Simulation summary

| compound | space group | system | method | result |
|---|---|---|---|---|
| chalcopyrite ZnGeSb₂ | - | - | r2SCAN | density 5.57 g/cm^3; decomposition energy ΔEd (compound minus competing phases) 17 meV per atom; crystal binding energy relative to isolated atoms 2.67 eV per atom |
| tetragonal AgCuZnGeTe₄ | I4̄ | - | r2SCAN | net spin moment 0.00 Bohr magnetons per atom |
| C2/c FeSiO₃ clinopyroxene | - | - | PBEsol+DMFT at 600 K | proportion of states on the magnetic ions at that gap's poorer edge 53 % |
| tetragonal Ti₂Cu₃ | I4/mmm | (110)-oriented surface | r2SCAN | specific surface energy 1.83 J/m² |
| rhombohedral Y(NO₃)₃ | R3 | - | r2SCAN | shear modulus 8 GPa; modulus of elasticity in tension 21 GPa |
| Cu3MoTe4 | P-43m | - | r2SCAN+rVV10 | ΔEf -0.11 eV per atom |
| monoclinic Ge₄SiS₆ | Cc | - | r2SCAN+rVV10 | average volume per atom 23.7 Å3/atom |
| rhombohedral Hg₃Ga₂S₆ | R3 | - | G0W0 for the filled bands (from r2SCAN, with r2SCAN's spin-orbit coupling) | calculated Eg (G0W0) 1.87 eV; upper valence bandwidth (G₀W₀) 8.25 eV; calculated G0W0 band gap minus upper valence band width -6.38 eV |